DFT results

| Crystal | Space group | System | Theory | Remark | Result |
|---|---|---|---|---|---|
| ordered In₀.₅Al₁.₅O₃ | No. 146 | H in an interstitial position (Hᵢ) | SCAN | in a cell of 20 atoms, may include the filling of a band | binding energy of one added H atom -2.53 eV |
| L12 Ni₃Pt | - | H in an interstitial position (Hᵢ) | r²SCAN | - | binding energy of one added H atom -0.17 eV; volume that one added H atom takes up 1.8 Å³; change of the cell's net moment with one H atom added -0.92 μB; net moment lost on adding one H atom 0.92 μB |
| CaLu₂Rh₂GeSi₂ | No. 63 | H in an interstitial position (Hᵢ) | r²SCAN | - | binding energy of one added H atom 0.32 eV; volume that one added H atom takes up 0.3 Å³; change of the cell's net moment with one H atom added 0.00 μB |
| Li₃Mn₂Al₃O₈ | No. 166 | H in an interstitial position (Hᵢ) | r2SCAN+U | - | binding energy of one added H atom -2.32 eV; volume that one added H atom takes up 11.2 Å³; change of the cell's net moment with one H atom added 1 μB |
| LaCuAl₃ | No. 11 | H in an interstitial position (Hᵢ) | r²SCAN | - | binding energy of one added H atom 0.94 eV; volume that one added H atom takes up -1.3 Å³; change of the cell's net moment with one H atom added 0.00 μB |
| Be3BN3 | R3m | interstitial H | r²SCAN | in a cell of 28 atoms | binding energy of one added H atom -2.57 eV; volume that one added H atom takes up 10.7 Å³ |
| PtCuBe₂ | No. 123 | H in an interstitial position (Hᵢ) | r²SCAN | in a cell of 16 atoms | binding energy of one added H atom -0.68 eV; volume that one added H atom takes up 2.7 Å³ |
| NbGeSb | No. 129 | H in an interstitial position (Hᵢ) | r²SCAN | - | binding energy of one added H atom -1.20 eV; volume that one added H atom takes up 4.2 Å³; change of the cell's net moment with one H atom added 0.00 μB |
| Lu₆ThZr₂₀C₂₆ | No. 225 | H in an interstitial position (Hᵢ) | r²SCAN | - | binding energy of one added H atom 1.47 eV; volume that one added H atom takes up -0.2 Å³; change of the cell's net moment with one H atom added 0.00 μB |
| MoBeSi | Pnma | interstitial H | r²SCAN | - | binding energy of one added H atom -0.72 eV; volume that one added H atom takes up 2.4 Å³; change of the cell's net moment with one H atom added 0.00 μB |
| TaMo₇Ge₄Si₁₂ | No. 123 | H in an interstitial position (Hᵢ) | r²SCAN | - | binding energy of one added H atom -0.96 eV |
| Fe₅Co₄ | No. 139 | H in an interstitial position (Hᵢ) | r²SCAN | - | binding energy of one added H atom -0.48 eV; volume that one added H atom takes up 2.7 Å³ |